Simulation summary

FeN, (110) film, about 9 Å thick, with Mn for the outermost Fe by PBE => mean density of states in a window of roughly ±0.2 eV centred on EF 0.533 states/eV per atom